First-principles data

## BaAg2SiTeS2Se [Cm]
BLYP results
remark: doubtful: the cell and its end members may not have kept one structure
enthalpy of mixing ΔH_mix from the Cm end members BaAg2SiS3Se and BaAg2SiTe3Se: 13.62 meV per atom

## MgCdSn2As4 (magnesium cadmium tin arsenide) [I-4]
HSE06 results
ΔHf: -0.30 eV atom⁻¹

## BeInAlTe4 (beryllium indium aluminum telluride) [I-4]
r²SCAN results
static εr: 10.3

## SrLaZn2Sb2 (strontium lanthanum zinc antimonide) [P-3m1]
r²SCAN results
DOS near EF (about ±0.2 eV): 0.496 states/eV per atom
directionally averaged bare plasma frequency: 3.162 eV
Drude plasma frequency for light polarized in the basal plane: 3.082 eV
direction-averaged resistivity scaling figure of merit (ρ0λ): 23.59 10⁻¹⁶ Ω m²
(ρλ)_ab: 25.76 10⁻¹⁶ Ω m²

## GaAl3N2As2 [P3m1]
HSE06 results
remark: without LO-TO splitting
highest phonon wavenumber at q = 0 (without LO–TO splitting): 700 cm-1

## W3NbC2Si2 [P3m1]
MS0 results
mean atomic volume: 13.0 Å3/atom

## In5N2PAs2 [R3m]
HSEsol results
mean atomic volume: 21.6 Å3/atom

## Lu3C2 [P-3m1]
HSE06 results
remark: doubtful: it includes the strain energy of another functional's geometry
ΔHf: -0.44 eV atom⁻¹